With DLPNO-CCSD(T)/CBS//B3LYP-D4 plus ωB97M-V/SMD solvation, we obtain for the aqueous reaction HF + GeH(OH)(GeH3)2 → H2 + GeF(OH)(GeH3)2 (undissociated molecules at 1 mol/L in pure water, no explicit solvent) (remark: checked against only a few measurements; the continuum hydrates HF too weakly) a change in Gibbs energy on reaction at 25 °C of -43.9 kJ/mol.

Calculations on the H interstitial in hexagonal titanium (P6$_3$/mmc, hexagonal) (most stable position, H coordination: 6 Ti) with r2SCAN yield a lowest of the three local vibrational mode energies of H (host atoms fixed) of 114 meV, an intermediate ħω of the three localized H modes in a rigid host lattice of 114 meV and a highest of the three localised-mode energies of hydrogen (frozen host) of 125 meV.

With ωB97M-V//ωB97X-D3(BJ), we obtain for the gas-phase dissociation CH2NHMe⁺ → MeN=CH2⁺ + H (parent molecule: methylaminomethyl radical) (remark: not checked against measurements) a 0 K dissociation energy of 4.68 eV.

Calculations on surface decomposition of MoOBr$_4$* to MoOBr$_3$* + Br* on the Si termination of Mo$_3$Si(110) with r2SCAN+rVV10//rev-vdW-DF2 (remark: this method puts whole depositions too far uphill) yield a Δ$_r$E for separately adsorbed species of -0.71 eV.

Calculations on an interstitial N2 molecule in amorphous In-Ga-Zn oxide (In:Ga:Zn = 1:1:4) (at a site beside a void where it rests at charge 0 as an N2 molecule, with N bonded to Zn at 2.34 Å, and N bonded to no metal, Fermi level at the conduction band minimum, against N2 gas) with HSE06 (relaxed in HSE06) (remark: a learned potential made the glass; not checked against measurements; without dispersion; one site in one model) yield a ΔE$_f$ (charge 0) of 1.40 eV.

Calculations on gaseous pyrazine with r2SCAN-D4//ωB97X-D3(BJ) (remark: this method's mean absolute error is over its lab check's limit) yield a vertical ionization energy of 9.18 eV.

Calculations on a Pca2_1 ZrO$_2$ (101) slab in vacuum (8 cation layers) (polar axis along c, 4 H$_2$O adsorbed on each surface per 37 Å² cell) with LDA on r2SCAN+rVV10 geometries (remark: not checked against measurements; it may have no barrier to the lower form; some molecules are loosely bound and turn easily; sensitive to the arrangement of H; only metastable) yield an E$_{vac}$(P+ face) − E$_{vac}$(P− face) of -2.79 eV.

With PBE0-D3(BJ)//ωB97X-D3(BJ), we obtain for the gas-phase DI channel e⁻ + TeCl$_3$ → 2e⁻ + TeCl$_2$⁺ + Cl (remark: not checked against measurements) a reaction threshold energy from thermochemistry at 0 K of 10.48 eV.

With transition-state theory on HSE06-D3(BJ)//r2SCAN+rVV10, we obtain for the reaction Hf(NEtMe)4 → Hf(NEtMe)3* + NEtMe* (Hf(NEtMe)4 = tetrakis(ethylmethylamido)hafnium) on amorphous WO3 with 4.1 OH per nm² (a model of tungsten's native oxide) (1.46 nm² cell, gas at 10 Pa) (remark: r2SCAN+rVV10 missed its lab check on sticking probabilities; crowded by its periodic images; from a constrained structure, not a true saddle; one patch of a glass that a learned potential made; the product can fall back, so it assumes a further step that takes 1 s; with estimated vibrations) a common logarithm of the net per-site reaction rate in s⁻¹ at 150 °C, competition from other reactions ignored of 4.0, a common logarithm of the net per-site reaction rate in s⁻¹ at 250 °C, competition from other reactions ignored of 1.8, a common logarithm of the net per-site reaction rate in s⁻¹ at 350 °C, competition from other reactions ignored of -1.4 and a common logarithm of the net per-site reaction rate in s⁻¹ at 450 °C, competition from other reactions ignored of -3.7.

Calculations on an isolated pair of neutral H and Cu atoms (lowest electronic state found, the interaction energy over the bare nuclei's repulsion) with scalar-relativistic r2SCAN (remark: not checked against measurements) yield a screening function of the repulsive pair potential at 0.25 Å of 0.238, a screening function of the repulsive pair potential at 0.3 Å of 0.183, a screening function of the repulsive pair potential at 0.35 Å of 0.141, a screening function of the repulsive pair potential at 0.4 Å of 0.110, a screening function of the repulsive pair potential at 0.45 Å of 0.0861 and a screening function of the repulsive pair potential at 0.5 Å of 0.0681.

Calculations on an O atom (neighbours Ga at 1.81 Å (which has 3 O), Ga at 1.89 Å (4 O), Ga at 1.97 Å (6 O); 2.83 Å from the defect) at an O vacancy (charge 0; the missing O was bonded to 3 Ga; nearest metals Ga at 1.3 Å, Ga at 1.8 Å, Ga at 1.9 Å, Ga at 3.2 Å and Ga at 3.4 Å) in amorphous Ga2O3 with r2SCAN (remark: such values missed their lab check; a learned potential made the glass; includes a lasting rearrangement of the glass) yield a ¹⁷O quadrupole coupling C_Q (eQV_zz/h) of 4.69 MHz and a quadrupole asymmetry parameter η of 0.36.

Calculations on the gas-phase dissociative ionization e⁻ + AlMe2Et → AlMe2⁺ + C2H5 + 2 e⁻ with CCSD(T)//ωB97X-D3(BJ) (remark: not checked against measurements) yield a reaction threshold energy from thermochemistry at 0 K of 9.47 eV.

Calculations on an O atom (neighbours Ga at 1.86 Å (which has 3 O), Ga at 1.88 Å (4 O), Ga at 1.89 Å (4 O); 5.42 Å from the defect) at an O vacancy holding one H (charge 0; as H on metal; the missing O was bonded to 2 Ga and 1 Zn; nearest metals Ga at 1.9 Å, Ga at 2.0 Å, Zn at 2.1 Å, Ga at 2.6 Å and Zn at 3.1 Å) in amorphous Ga-Zn oxide (Ga:Zn = 2:1) with HSE06 on r2SCAN geometries (remark: not checked against measurements; a learned potential made the glass; this form is never the stable one in HSE06) yield a ¹⁷O isotropic hfcc of -64.1 MHz, a ¹⁷O hyperfine principal value (smallest in magnitude) of -55.5 MHz, a principal ¹⁷O HFCC (middle in magnitude) of -55.6 MHz and a principal ¹⁷O HFCC (largest in magnitude) of -81.4 MHz.

With scalar-relativistic LDA, we obtain for an isolated pair of neutral He and O atoms (lowest electronic state found, relative to the separate atoms) (remark: not checked against measurements) a two-body interaction energy at 1.2 Å separation of 1.373 eV, a two-body interaction energy at 1.3 Å separation of 1.527 eV, a two-body interaction energy at 1.4 Å separation of 1.035 eV, a two-body interaction energy at 1.5 Å separation of 0.632 eV, a two-body interaction energy at 1.6 Å separation of 0.371 eV and a two-body interaction energy at 1.8 Å separation of 0.101 eV.

Calculations on the reaction Si-H* + Ru(chd)(CO)3 → Si-Ru(CO)3(chd·H)* (Ru(chd)(CO)3 = tricarbonyl(1,3-cyclohexadiene)ruthenium) on H-passivated Si(100)-2×1 with each dimer atom bonded to one H (1.18 nm² supercell, gas pressure 10 Pa) with transition-state theory on rev-vdW-DF2//r2SCAN+rVV10 (remark: this method missed its lab check on sticking probabilities; the product can fall back, so it assumes a further step that takes 1 s; the saddle may be that of another motion; with estimated vibrations) yield a common logarithm of the net per-site reaction rate in s⁻¹ at 150 °C, competition from other reactions ignored of -12.0, a common logarithm of the net per-site reaction rate in s⁻¹ at 250 °C, competition from other reactions ignored of -12.3, a common logarithm of the net per-site reaction rate in s⁻¹ at 350 °C, competition from other reactions ignored of -12.4 and a common logarithm of the net per-site reaction rate in s⁻¹ at 450 °C, competition from other reactions ignored of -12.5.

Calculations on the gas-phase dissociative ionization e⁻ + GeCl2(NCMe) → GeCl2 + MeCN⁺ + 2 e⁻ (NCMe: acetonitrile) with B2GP-PLYP-D3(BJ)//ωB97X-D3(BJ) (remark: not checked against measurements) yield a reaction threshold energy from thermochemistry at 0 K of 12.57 eV.